First-principles data

optB88-vdW gives a sheet of Hf3SSe5 (space group R3) (2 layers) a cleavage energy of 0.4 J/m². DFT (LDA) gives MoWTe$_{4}$ (space group #12) a calculated smallest direct gap of 0.924 eV. AM05 gives $\mathrm{V_{Zn}}^{×}$ in ZnO (space group #44) (32-atom supercell at -4.5% (110) epitaxial strain) (remark: doubtful: the moment doesn't fit the electron count, so bands are partly filled on this k-mesh) a net spin moment of the cell of 0.840 μB and a largest spin moment on one atom of 0.117 μB. DFT-PBEsol predicts that the Ca$_{3}$CdO$_{4}$(110) surface (space group #123) (7.1-Å-thick slab) has an ionization potential of 4.2 eV. DFT-PBE predicts that CdHgTe$_{2}$ (space group #1) has a lattice constant a of 4.665 Å, a lattice constant b of 8.049 Å and a lattice constant c of 11.35 Å. DFT (LDA) predicts that $\mathrm{Ga_{Si}}$ (next to 6 Ti) in TaTi$_{2}$C$_{2}$Si (space group #156) (with 25% gallium) has a density of states within about 0.4 eV of the Fermi level of 0.341 states/eV per atom. AM05 gives the NiAs-type CrSb(10$\bar{1}$0) surface (10.1-Å-thick slab) (remark: doubtful: it includes the strain energy of another functional's geometry) a surface energy of 1.2 J/m². non-SCC DFTB (tight binding) gives the Si$_{2}$CN$_{4}$(100) surface (space group #41) (11.0-Å-thick slab) a surface energy of 0.6 J/m². HSE06@PBE gives the GaBP$_{2}$(11$\bar{2}$0) surface (space group #160) (7.1-Å-thick slab) a calculated smallest direct gap of 1.844 eV. DFT (r2SCAN) gives $\mathrm{Si_{Mo}}^{×}$ in MoSi$_{3}$C$_{4}$ (space group #156) (32-atom cell, chemical potentials of the pure elements) (remark: doubtful: it includes the strain energy of another functional's geometry) a formation energy of -1.2 eV. PET-MAD-S 1.6 (machine-learned potential) gives Zr2TiMoSi4 (space group Pm) a volume of 16 Å³ per atom. DFT (r2SCAN) predicts that the Sr$_{2}$CuO$_{4}$(001) surface (space group #139) (12.2-Å-thick slab) has a surface energy of 0.6 J/m². DFT-PBEsol gives AlGaNP (space group R3m) a calculated gap between filled and empty levels of 0.000 eV. DFT-PBE predicts that $\mathrm{W_{Ta}}$ (7-fold site) in Ta$_{3}$NbO$_{10}$ (space group #25) (1 out of 6) has a calculated widest gap near the Fermi level of 1.644 eV and a calculated gap between filled and empty levels of 0.000 eV. DFT (LDA) gives Co$_{2}$Cu (space group #12) a formation energy of 0.1 eV per atom. hybrid DFT (HSE06) predicts that Ge$_{3}$Sb$_{2}$Se$_{2}$STe$_{3}$ (space group #8) has a calculated band gap of 0.6 eV.